Hf2TiSnTe6S2 (space group P2/m)
functional: vdW-DF-cx
remark: doubtful: it includes the strain energy of another functional's geometry
enthalpy of mixing ΔH_mix from the P2/m end members Hf2TiSnS8 and Hf2TiSnTe8: 5.337 meV atom⁻¹

Hf2TiSnTe2S6 (space group Pm)
functional: vdW-DF-cx
remark: doubtful: it includes the strain energy of another functional's geometry
enthalpy of mixing ΔH_mix from the P2/m end members Hf2TiSnS8 and Hf2TiSnTe8: -0.084 meV atom⁻¹